{"compound": "antimony trisulfide", "system": "two-dimensional (2D) nanosheet, +2.4% equibiaxial in-plane strain", "method": "GGA-PBE", "mean distance to the nearest neighbour [Å]": 2.519, "height between the outermost atoms [Å]": 6.457, "shortest distance from Sb to its first shell of neighbours [Å]": 2.492, "longest distance from Sb to its first shell of neighbours [Å]": 2.819}
{"compound": "In₂Ga₅As₇", "space_group": "#1", "system": "(100) in-plane biaxial strain of +2.4%, no out-of-plane cell relaxation", "method": "r²SCAN", "mean distance to the nearest neighbour [Å]": 2.507, "shortest distance from As to its first shell of neighbours [Å]": 2.461, "longest distance from As to its first shell of neighbours [Å]": 2.670}
{"compound": "TiMoN₂", "space_group": "#164", "system": "keeping the HfMoN₂ lattice", "method": "LDA", "mean distance to the nearest neighbour [Å]": 2.195, "mean distance from the Ti site to its 6 nearest neighbours [Å]": 2.187}
{"compound": "CrZrCN", "space_group": "R3m", "system": "on the lattice of CrTiCN", "method": "GGA-PBE", "mean distance to the nearest neighbour [Å]": 2.058, "mean distance from the Zr site to its 6 nearest neighbours [Å]": 2.189}
{"compound": "Sn₆SSe₃Te₂", "space_group": "#12", "system": "keeping the Ge₆SSe₃Te₂ lattice", "method": "r²SCAN", "mean distance to the nearest neighbour [Å]": 2.806, "mean distance from the Sn site to its 6 nearest neighbours [Å]": 2.863}
{"compound": "K₂Hg₃Ge₂Se₈", "space_group": "#5", "system": "keeping the K₂Hg₃Ge₂S₈ lattice", "method": "GGA-PBE", "mean distance to the nearest neighbour [Å]": 2.515, "mean distance from the Se site to its first shell of neighbours [Å]": 2.456}
{"compound": "Cd5HgS3Se3", "space_group": "Cm", "system": "+3% biaxial strain in the (001) plane, other dimensions held", "method": "GGA-PBEsol", "mean distance to the nearest neighbour [Å]": 2.606, "shortest distance from Se to its first shell of neighbours [Å]": 2.661, "longest distance from Se to its first shell of neighbours [Å]": 2.696}
{"compound": "AlInC₃N₆", "space_group": "#161", "system": "keeping the InGaC₃N₆ lattice", "method": "GGA-PBEsol", "mean distance to the nearest neighbour [Å]": 1.390, "mean distance from the Al site to its 6 nearest neighbours [Å]": 2.032}
{"compound": "SrPt2As2", "space_group": "P4/nmm", "system": "-2.4% biaxial strain in the (100) plane, other dimensions held", "method": "GGA-PBEsol", "mean distance to the nearest neighbour [Å]": 2.608, "shortest distance from As to its first shell of neighbours [Å]": 2.414, "longest distance from As to its first shell of neighbours [Å]": 2.549}
{"compound": "ordered Hg₀.₅Zn₀.₅S", "space_group": "#186", "system": "+2.4% strain along [112̄0], no Poisson relaxation", "method": "r²SCAN", "mean distance to the nearest neighbour [Å]": 2.403, "shortest distance from Zn to its first shell of neighbours [Å]": 2.332, "longest distance from Zn to its first shell of neighbours [Å]": 2.428}
{"compound": "lithium hydrosulfide", "space_group": "#26", "system": "-3% strain along [010], no Poisson relaxation", "method": "GGA-PBEsol", "mean distance to the nearest neighbour [Å]": 1.715, "shortest distance from H to its first shell of neighbours [Å]": 1.358, "longest distance from H to its first shell of neighbours [Å]": 1.359}
{"compound": "BaZrS2", "space_group": "R-3m", "system": "+2.25% uniaxial strain along [1-100], other dimensions held", "method": "GGA-PBE", "mean distance to the nearest neighbour [Å]": 2.784, "shortest distance from S to its first shell of neighbours [Å]": 2.675, "longest distance from S to its first shell of neighbours [Å]": 2.704}
{"compound": "ordered W₀.₅Mo₀.₅N", "space_group": "#156", "system": "(101̄0) in-plane biaxial strain of +3%, no out-of-plane cell relaxation", "method": "GGA-PBE", "mean distance to the nearest neighbour [Å]": 2.061, "shortest distance from W to its first shell of neighbours [Å]": 2.040, "longest distance from W to its first shell of neighbours [Å]": 2.113}
{"compound": "Hg₄TeSeS₂", "space_group": "#8", "method": "r²SCAN", "remark": "doubtful", "mean distance to the nearest neighbour [Å]": 2.619, "lattice constant a [Å]": 16.09}
{"compound": "ordered CdS₀.₅Se₀.₅", "space_group": "#156", "system": "+1.5% strain along [0001], no Poisson relaxation", "method": "GGA-PBE", "mean distance to the nearest neighbour [Å]": 2.615, "shortest distance from Se to its first shell of neighbours [Å]": 2.669, "longest distance from Se to its first shell of neighbours [Å]": 2.710}
{"compound": "KYCr2O6", "space_group": "P4/mmm", "system": "on the lattice of RbYCr2O6", "method": "GGA-PBE", "mean distance to the nearest neighbour [Å]": 2.053, "mean distance from the K site to its 12 nearest neighbours [Å]": 2.823}
{"compound": "CdZn2O3", "space_group": "Cm", "system": "+3% uniaxial strain along [100], other dimensions held", "method": "GGA-PBEsol", "mean distance to the nearest neighbour [Å]": 2.020, "shortest distance from Zn to its first shell of neighbours [Å]": 1.965, "longest distance from Zn to its first shell of neighbours [Å]": 2.047}
{"compound": "ordered GaSb₀.₅As₀.₅", "space_group": "#115", "system": "[100]–[001] shear strain: +1.12%", "method": "LDA", "mean distance to the nearest neighbour [Å]": 2.516, "shortest distance from As to its first shell of neighbours [Å]": 2.466, "longest distance from As to its first shell of neighbours [Å]": 2.480}
{"compound": "TiSnTaS₆", "system": "two-dimensional (2D) nanosheet, +2.4% equibiaxial in-plane strain", "method": "r²SCAN", "mean distance to the nearest neighbour [Å]": 2.427, "height between the outermost atoms [Å]": 2.744, "shortest distance from Ti to its first shell of neighbours [Å]": 2.411, "longest distance from Ti to its first shell of neighbours [Å]": 2.559}
{"compound": "KCaCO₃F", "space_group": "#187", "system": "keeping the KSrCO₃F lattice", "method": "GGA-PBE", "mean distance to the nearest neighbour [Å]": 1.850, "mean distance from the Ca site to its 8 nearest neighbours [Å]": 2.601}
{"compound": "rutile TiO2", "space_group": "P42/mnm", "system": "+3% biaxial strain in the (110) plane, other dimensions held", "method": "LDA", "mean distance to the nearest neighbour [Å]": 1.966, "shortest distance from O to its first shell of neighbours [Å]": 1.955, "longest distance from O to its first shell of neighbours [Å]": 2.031}
{"compound": "PbCdS₂", "space_group": "#156", "system": "keeping the PbCdSe₂ lattice", "method": "GGA-PBE", "mean distance to the nearest neighbour [Å]": 2.725, "mean distance from the S site to its first shell of neighbours [Å]": 2.744}
{"compound": "Nb₂MoReS₈", "space_group": "#25", "system": "+1.6% strain along [100], no Poisson relaxation", "method": "PBE+D3(BJ)", "mean distance to the nearest neighbour [Å]": 2.410, "shortest distance from Nb to its first shell of neighbours [Å]": 2.444, "longest distance from Nb to its first shell of neighbours [Å]": 2.460}
{"compound": "ordered Ge₀.₁₂₅Si₀.₈₇₅C", "space_group": "#156", "system": "[11̄00]–[0001] shear strain: +1.5%", "method": "GGA-PBE", "mean distance to the nearest neighbour [Å]": 1.898, "shortest distance from Si to its first shell of neighbours [Å]": 1.882, "longest distance from Si to its first shell of neighbours [Å]": 1.910}
{"compound": "PbGe₂SiS₅", "space_group": "#8", "system": "keeping the PbGe₂SiSe₅ lattice", "method": "GGA-PBE", "mean distance to the nearest neighbour [Å]": 2.358, "mean distance from the S site to its first shell of neighbours [Å]": 2.355}
{"compound": "trigonal Se", "space_group": "P3221", "system": "+1.6% biaxial strain in the (0001) plane, other dimensions held", "method": "PBE+D3(BJ)", "mean distance to the nearest neighbour [Å]": 2.437, "shortest distance from Se to its first shell of neighbours [Å]": 2.437, "longest distance from Se to its first shell of neighbours [Å]": 2.437}
{"compound": "rutile-type zirconia", "system": "(001) in-plane biaxial strain of -2.25%, no out-of-plane cell relaxation", "method": "GGA-PBEsol", "mean distance to the nearest neighbour [Å]": 2.052, "shortest distance from Zr to its first shell of neighbours [Å]": 2.052, "longest distance from Zr to its first shell of neighbours [Å]": 2.080}
{"compound": "ZrSnS₄", "system": "two-dimensional (2D) nanosheet", "method": "LDA", "mean distance to the nearest neighbour [Å]": 2.526, "height between the outermost atoms [Å]": 2.916, "lattice constant a [Å]": 3.594, "lattice constant b [Å]": 6.319, "mean distance from the Zr site to its 6 nearest neighbours [Å]": 2.544}
{"compound": "GaN", "system": "sheet", "method": "r²SCAN", "mean distance to the nearest neighbour [Å]": 1.841, "height between the outermost atoms [Å]": 0.000, "lattice constant a [Å]": 3.188, "mean distance from the Ga site to its 3 nearest neighbours [Å]": 1.841}
{"compound": "Hf₂Zr₂TiN₅", "space_group": "#107", "system": "[001]–[110] shear strain: +2.4%", "method": "LDA", "mean distance to the nearest neighbour [Å]": 2.176, "shortest distance from Zr to its first shell of neighbours [Å]": 2.163, "longest distance from Zr to its first shell of neighbours [Å]": 2.307}
{"compound": "Pb₂BiPO₆", "space_group": "#123", "system": "keeping the Pb₂BiVO₆ lattice", "method": "GGA-PBEsol", "mean distance to the nearest neighbour [Å]": 2.070, "mean distance from the P site to its 2 nearest neighbours [Å]": 1.621}
{"compound": "orthorhombic tridymite (silica)", "space_group": "#20", "system": "+4.5% strain along [010], no Poisson relaxation", "method": "GGA-PBEsol", "mean distance to the nearest neighbour [Å]": 1.616, "shortest distance from Si to its first shell of neighbours [Å]": 1.613, "longest distance from Si to its first shell of neighbours [Å]": 1.622}